First-principles data

Ge1 In1 Te3 (P3̄1m, #162) by HSE06+D3 → ΔH_f -0.24 eV per atom
rhombohedral Al₄C₃ by r2SCAN+rVV10 → shear modulus G 124 GPa, E 301 GPa
Bi6 Ir1 O12 (R3̄, #148), temperature: 300, mass of: Ir, mass: 58.9 by Boltzmann equation in r2SCAN, with Ir's mass set to 58.9 → average frequency-normalised phonon broadening at 300 K from Boltzmann transport in r2SCAN with a modified mass for one element 4.23 %, share of κ_lat due to interband phonon tunnelling at 300 K (r2SCAN, Boltzmann equation, mass substitution on one element) 22.01 %, four-phonon scattering fraction for heat-carrying modes at 300 K from the Boltzmann transport equation with r2SCAN and an altered atomic mass for one element 12.7 %, phonon mean free path at 50% cumulative lattice thermal conductivity at 300 K (BTE, r2SCAN, one element's mass changed) 18.7 nm
perovskite CaMnO₃ (Pnma, #62) by an independent-particle absorption spectrum (r2SCAN, shifted to HSE06's gap) → calculated offset of the absorption edge above E_g 0.05 eV, birefringence at 589 nm 0.022, real refractive index (589 nm) 2.87
chalcopyrite AgAlS₂ (I4̄2d, #122) by r2SCAN+rVV10 → largest eigenvalue of κ_lat (r2SCAN, phonon BTE, T = 300 K) 1.09 W/(m K)
BaVTeO6 (P-31c) by r²SCAN → bulk elastic modulus 98 GPa
B1 O3 Tm1 (Ama2, #40) by r²SCAN → density 6.69 g/cc, decomposition energy ΔE_d (compound minus competing phases) 95 meV per atom
Co4 Cu1 Ti3(101̄1) slab (R3̄m, #166) by r²SCAN → surface energy σ 2.64 J m-2
Al9CrO12(BO3)2 (P1) by r2SCAN+U → bulk elastic modulus 173 GPa
ThRu2Si2 (I4/mmm), (116) surface by r2SCAN+rVV10 → work function 3.98 eV
Ag3 Ba4 Mn2 O4 Se4 (Ibam, #72) by r²SCAN → density 6.47 g/cc, decomposition energy ΔE_d (compound minus competing phases) 82 meV per atom, cohesion energy 4.43 eV per atom, density of states at the Fermi energy 0.09 per eV per atom
Cr1 O3 Rb2 (Cmcm, #63) by r2SCAN+U → net magnetic moment μ 0.00 μ_B/atom
Nb3Re2C (P4132) by r²SCAN → cell volume per atom 14.9 Å³/atom
low-temperature tetragonal La₂NiO₄ by r2SCAN+U → density 6.95 g/cc, decomposition energy ΔE_d (compound minus competing phases) 10 meV per atom; vs experimental value: La2NiO4 (Fmmm): density 7.02 g/cm³ (powder, 298 K, from literature cell parameters, X-ray density)
Ge1 N1 Sr1 (P4/nmm, #129) by r2SCAN+rVV10 → shear modulus G 32 GPa, E 83 GPa
Fe5 Mn5 Si6 (Amm2, #38) by r2SCAN+DMFT at 600 K with a fixed double counting, paramagnetic, from the conductivity under 0.5 eV → DMFT plasma frequency from the optical conductivity below 0.5 eV 3.41 eV